r2SCAN+SOC run on Ca3InN3 (space group P63/m) finished: mean atomic volume = 17.2 Å³/atom